ωB97M-V/SMD//B3LYP-D4 with 12 explicit outer waters run on aqueous equilibrium [Au(S2O3)(H2O)]⁻ + S2O3²⁻ ⇌ [Au(S2O3)2]³⁻ + H2O, ligand, in any protonation state: thiosulfate (remark: this method missed its lab check; the method's mean absolute error on like measurements is 1.8 log units) finished: log10 of the association constant at 25 °C = 10.6, standard Gibbs free energy of reaction at 25 °C = -60.7 kJ mol⁻¹
rev-vdW-DF2 run on the reaction WOF4* + BH2* → WOF3* + BH2F* on W(110) (remark: this method puts whole depositions too far uphill) finished: reaction energy with each species adsorbed separately = -0.55 eV
PBEsol ΔSCF on r²SCAN+rVV10 geometries run on Si(100)-(2×1) slab with one OH at the same end of every dimer in a row and one H at the opposite end, surface Si atom (bonded to O and Si, and to F and Cl of the adsorbate; 0.6 Å above the adsorbate-free surface's top heavy atom) beside reacted ClF3 (split into Cl (on Si) and 3 × F (on Si)), adsorbate coverage of 0.85 per nm² (remark: other products may be lower) finished: silicon 2p3/2 ionisation energy referred to the adsorbate-free surface's vacuum level after calibration against a single measured line = 106.68 eV, ΔBE(Si 2p3/2) vs. the substrate peak = 2.97 eV
r²SCAN+rVV10 run on non-polar Pbcn phase of HfO2 with 6.25% of the cations replaced by Si, εxx = εyy = +1% referred to the polar phase's (111) plane, this phase's own lowest-energy orientation, one SQS realization, Hf30Si2O64 finished: mean Si charge state from Bader partitioning, positive for electron loss = 3.31 e, mean Hf charge state from Bader partitioning, positive for electron loss = 2.73 e, mean O charge state from Bader partitioning, positive for electron loss = -1.39 e
r²SCAN+rVV10 run on Hf(NEtMe)4 adsorbed on hydroxylated monoclinic ZrO2(-111), with 4.5 bridging OH per nm², coverage 0.75 per nm², reacted: HfC12H33N4 (with H from the surface, on O and Zr) (remark: not checked against measurements; other products may be lower) finished: reaction energy for chemisorption from the gas, with reaction at the surface (negative = exothermic) = -2.57 eV
BEEF-vdW on rescaled rev-vdW-DF2 geometries run on Al-terminated θ-CuAl2(001) with one Cu atom 1.0 Å below the surface replaced by F, F moves off-site on relaxation (remark: the same calculation in rev-vdW-DF2 missed its lab check on pure metals) finished: substitution energy of F for Cu (F referenced to gas-phase HF minus ½ H2, Cu to solid Cu) = -0.70 eV, E_segr from a like site at 3.5 Å depth to this site (negative if exothermic) = -1.53 eV
HSE06 on r²SCAN+rVV10 geometries run on slab model of the orthorhombic Pca21 HfO2 (100) surface (free-standing, 6 cation layers), 1 by 2 cell, nothing adsorbed on either side, c is the polar direction (remark: not checked against measurements) finished: surface energy per unit area (mean of both faces) = 1.53 J/m^2, energy difference E − Em (m: bulk monoclinic P21/c phase) = 473.5 meV per cation, E(parent bulk) − E(monoclinic P21/c bulk) = 72.4 meV per cation, magnitude of the vacuum potential step across the slab = 0.00 eV
harmonic transition-state theory on r²SCAN+rVV10//rev-vdW-DF2 run on *CH2CO + *O → *CHCO + *OH on Rh(111) (remark: the same calculation in rev-vdW-DF2 missed its lab check on barriers; a lower path, on which other bonds change too, may exist; the slab's lower magnetic state isn't used) finished: 200 °C forward rate constant per site at unit coverages, log10(k/s⁻¹) = -0.9, 300 °C forward rate constant per site at unit coverages, log10(k/s⁻¹) = 1.7, 400 °C forward rate constant per site at unit coverages, log10(k/s⁻¹) = 3.5, log10 kb (s⁻¹ per site, unit coverages) at 300 °C = 1.7
r2SCAN run on alpha-quartz SiO2 (space group P3_221), hydrogen–germanium defect pair (H_i–Ge_Si), charge +1, atom: O with 1 H at 1.00 Å, 1 Si at 1.73 Å and 1 Ge at 1.89 Å, 1.0 Å from the defect finished: ground-state Bader charge of O = -1.43 e, change in O Bader charge relative to the perfect crystal = 0.20 e
r²SCAN + dilute-defect thermodynamics run on RhAl (space group Pm-3m), Rh excess of 0.2 at.% (remark: this method missed its lab check on diffusion in compounds; a lower path may exist) finished: Q_eff (300 °C, Al interstitial, formation + migration) = 9.07 eV
harmonic transition-state theory on optB88-vdW//rev-vdW-DF2 run on the reaction RuOF* → RuO* + F* on Ru(0001) (remark: the same calculation in rev-vdW-DF2 missed its lab check on barriers) finished: log10 k_fwd (s⁻¹) at 200 °C = 4.1, log10 k_fwd (s⁻¹) at 300 °C = 5.6, log10 k_fwd (s⁻¹) at 400 °C = 6.7, log10 kb (s⁻¹ per site, unit coverages) at 300 °C = 8.6
RPBE on rescaled r²SCAN geometries run on PtAl (space group P2_13), free-standing (111) slab, 0.56 nm thick,, asymmetric slab of 8 atomic layers, Pt-terminated top surface cut 0.87 Å above the next Al layer finished: N(EF) = 0.416 states/(eV atom)
PBEsol + defect scattering theory run on TiSi (space group Pnma), substitutional cobalt impurity at the silicon site (remark: not checked against measurements; only the initial slope, as a whole at.% may add far less; it's magnetic in only some functionals) finished: Tr(Δρ0)/(3c) (c → 0) = 140 μΩ cm per at.%
HSE06 on r²SCAN geometries run on a-InGaZnO4 (cooling rate 3 K/ps), In atom (bonded to 5 O; to 6 O without the defect; 2.57 Å from the defect) at an O vacancy holding two H (charge 0; as two H on metals; the missing O was bonded to 2 In, 1 Ga and 1 Zn; nearest metals Ga at 1.7 Å, Zn at 2.0 Å, In at 2.2 Å, In at 2.6 Å and Zn at 3.3 Å) (remark: such values missed their lab check, which had only other elements; a learned potential made the glass) finished: ¹¹⁵In quadrupolar coupling constant C_Q = -258 MHz
scalar-relativistic r²SCAN run on single gas-phase pair of neutral Pd and Tl atoms, most stable electronic state found finished: highest occupied molecular orbital energy at a separation of 0.4 Å = -5.27 eV, highest occupied molecular orbital energy at a separation of 0.45 Å = -4.87 eV, highest occupied molecular orbital energy at a separation of 0.5 Å = -5.69 eV, highest occupied molecular orbital energy at a separation of 0.6 Å = -3.00 eV, highest occupied molecular orbital energy at a separation of 0.7 Å = -2.49 eV, highest occupied molecular orbital energy at a separation of 0.8 Å = -3.42 eV
PBE0-D3(BJ)//ωB97X-D3(BJ) run on gas-phase dissociative electron attachment e⁻ + Rh(hfac)(C2H4) → Rh(C2H4) + hfac⁻, hfac: hexafluoroacetylacetonato (remark: not checked against measurements) finished: thermochemical threshold at 0 K = -0.28 eV
TASK run on V_Ga close to the interface of amorphous HfO2 deposited on amorphous InGa3Zn2O8, in the amorphous InGa3Zn2O8, 3.0 Å away from interface 1 (remark: one site in one model; a metastable level in HSE06; includes a wider rearrangement of the stack; the same calculation in HSE06 missed its lab check) finished: (-1/-3) charge transition level above the a-InGa3Zn2O8 VBM = 1.04 eV
harmonic transition-state theory on RPBE//rev-vdW-DF2 run on fragmentation of surface-bound MoO2(NH)Br into surface-bound MoO2Br and NH on the (001) face of beta-Mo2N terminated by molybdenum and nitrogen (remark: the program warned about an electronic state) finished: log10 k_fwd (s⁻¹) at 200 °C = 2.6, log10 k_fwd (s⁻¹) at 300 °C = 4.5, log10 k_fwd (s⁻¹) at 400 °C = 5.9
r²SCAN+rVV10 run on T-phase (P42/nmc) Hf0.5Zr0.5O2 (001) film with 6 layers of metal ions and vacuum on both sides, indexing cell: 3.6 × 3.6 × 5.2 Å, cation order: alternating Hf/Zr planes, HF coverage: 2 per 26 Å² cell on each face (remark: not checked against measurements; it may have no barrier to the lower form; only metastable) finished: diagonal component of the surface stress tensor along the 5.06 Å cell edge (tension positive) = -3.56 N/m, in-plane surface stress normal to the 5.06 Å lattice vector (positive = tensile) = -0.66 N/m, magnitude of the surface stress fxy (x along the 5.06 Å cell edge) = 0.10 N/m
ωB97X-D3(BJ) run on the reactant complex of the gas-phase reaction HfCl4 + cyclo[OSiH2OSiH2OSiH2OSiH2] → Hf(OSiH2OSiH2OSiH2OSiH2Cl)Cl3, singlet; second reactant: a molecular model of a siloxane ring of four Si; surface modeled: silica finished: d(Si–Cl) for the bond formed by the reaction = 3.25 angstrom, MBO of the Si–Cl bond that forms in the reaction = 0.06
RPBE//rev-vdW-DF2 run on reaction Pt(Cp)* → Pt(cyclo[CCHCHCHCH])* + H* on Si-terminated PtSi(011) (axes b < a < c) (remark: this method puts whole depositions too far uphill) finished: reaction energy with each species adsorbed separately = -0.18 eV
transition-state theory on optB88-vdW//r²SCAN+rVV10 run on bare TiN(100), reaction phenol → C6H5O* + H* (by C-H scission, with the H going to the surface's N), 1.16 nm² cell, gas at 10 Pa (remark: r2SCAN+rVV10 missed its lab check on sticking probabilities; with estimated vibrations) finished: log10(k/s⁻¹) from the adsorbed state at 250 °C = 0.3
LDA run on perovskite-type SrTiO3 in which lanthanum replaces 1 of the strontium atoms and aluminum replaces 1 of the titanium atoms in 4 formula units, most stable configuration found, (001)-oriented film, 0% epitaxial strain, P1 symmetry, pseudocubic a ≤ b (remark: not checked against measurements; for one orientation of the dopants) finished: lattice parameter a = 3.825 angstrom, b = 3.825 angstrom, c = 3.844 angstrom, formula unit volume Vfu = 56.25 Å^3, ⟨B–X–B⟩ angle (B = octahedral cation, X = bridging anion) = 169.9 deg, largest deviation of α, β or γ from 90° = 0.1 deg
LDA on rescaled PBEsol geometries run on Mo (space group Im-3m), kink in a ledge lying along [001] on the (110) surface plane, from the unreconstructed (10 5 -1) vicinal surface, kink spacing 7.8 Å, terrace width 6.6 Å (remark: the same calculation in r2SCAN+rVV10 missed its lab check; not converged with the slab's thickness or the k-mesh; negative in at least one functional, perhaps from numerical error or the kinks' interaction) finished: kink creation energy = 0 meV
B3LYP-D4/C-PCM run on first intermediate formed when aqueous NH3 cleaves the Si-N bond of the silicon nitride model cluster SiF3-NHSiH3, 3 further explicit waters, etchant at 1 mol/L, associative path; at this point: adduct finished: r(Si–N_leaving) = 1.740 angstrom, d(Si–O) of the new bond = 1.682 angstrom, entering group–reaction centre–leaving group bond angle = 124 deg
r²SCAN with semicore states run on amorphous In-Ga-Zn oxide (In:Ga:Zn = 4:2:3), O atom (bonded to 2 In, 2 Ga and 1 Zn at 1.83 to 2.57 Å), defect-free, quenched sample 5 (remark: such values missed their lab check; a learned potential made the glass) finished: nuclear quadrupole coupling constant C_Q of ¹⁷O = -2.51 MHz
r2SCAN run on adatom of nickel on the (011)-oriented surface of MnP-type NiSi terminated by silicon atoms, bulk-terminated, minimum-surface-energy termination (remark: not checked against measurements; uses lower magnetic states in which it wasn't relaxed) finished: hop-rate prefactor across [100] (Vineyard, harmonic approximation) = 6.1 THz, abs(ν‡), imaginary mode at the transition state, across [100] = 2.1 THz
rev-vdW-DF2 run on H2 adsorbed on Co(0001) finished: shortest H–Co bond length between adsorbate and surface = 1.61 angstrom, H–H bond distance in the adsorbate = 0.90 angstrom
rev-vdW-DF2 run on reaction Mo(C6H6)2* → Mo(cyclo[CCHCHCHCHCH])(C6H6)* + H* on Si-terminated Mo3Si(110) (remark: this method puts whole depositions too far uphill) finished: reaction energy with each species adsorbed separately = -1.42 eV
r2SCAN run on Ir3Ta (space group Pm-3m), coherent twin boundary on (111) (remark: rough) finished: expansion normal to the fault plane = -0.02 angstrom
harmonic transition-state theory on r²SCAN+rVV10//rev-vdW-DF2 run on reaction cyclo[C(CF3)CHC(CF3)OSiHO]* → SiHOC(CF3)(CHC(CF3)(O))* on Cu(111) (remark: the same calculation in rev-vdW-DF2 missed its lab check on barriers) finished: log10 k_fwd (s⁻¹) at 200 °C = 3.3, log10 k_fwd (s⁻¹) at 300 °C = 5.0, log10 k_fwd (s⁻¹) at 400 °C = 6.2, 300 °C reverse rate constant, log10(k/s⁻¹) = 11.8
PBE0-D3(BJ)/SMD//B3LYP-D4 with no outer waters run on aqueous conversion of [Hg(C2H3O2)(H2O)3]⁺ (roughly trigonal bipyramidal, singlet, ligand bound by 2 carboxyl O) to [Hg(C2H3O2)(H2O)5]⁺ (octahedral, singlet, ligand bound by 1 carboxyl O), balanced by liquid water; ligand, in any protonation state: acetate (remark: not checked against measurements) finished: change in standard Gibbs free energy at 25 °C = 12.7 kJ mol⁻¹